Simulation summary

CuMgO2 (I41/amd) was studied in DFT-r2SCAN (remark: without LO-TO splitting), where its ω_max(Γ) equals 607 cm⁻¹.

Within r2SCAN+rVV10, In3SeTe2 (I4/mmm) (remark: without LO-TO splitting) is found to have an ω_max(Γ) of 131 cm⁻¹.

InLa5Te8 (I-4) was studied in r2SCAN+rVV10 (remark: without LO-TO splitting), where its ω_max(Γ) equals 133 cm⁻¹.

Mg3BiSb (P-1) was studied in r2SCAN+rVV10 (remark: without LO-TO splitting), where its ω_max(Γ) equals 284 cm⁻¹.

BaMgCrF7 (P21/c) was studied in r2SCAN+U (remark: without LO-TO splitting), where its ω_max(Γ) equals 621 cm⁻¹.

Within DFT-r2SCAN, Ca2Cu2S5Zr (C2/m) (remark: without LO-TO splitting) is found to have an ω_max(Γ) of 332 cm⁻¹.

Within r2SCAN+rVV10, GeOSr3 (Imma) (remark: without LO-TO splitting) is found to have an ω_max(Γ) of 357 cm⁻¹.

skutterudite Ir2Se3Sn3 (R-3) was studied in DFT-r2SCAN (remark: without LO-TO splitting), where its ω_max(Γ) equals 247 cm⁻¹.